| Compound | Symmetry | Method | Remark | Magnetization M [μB per atom] |
|---|---|---|---|---|
| Cu9Ta10F60 | P-1 | r2SCAN+U | the magnetic order is undecided | 0.01 |
| InNbO2F2 | Pna21 | HSE06 hybrid DFT | - | 0.00 |
| BeHg3S4 | #121 | r2SCAN+rVV10 | - | 0.00 |
| La2CuMnPO2Te | P4/nmm | r2SCAN meta-GGA | - | 0.00 |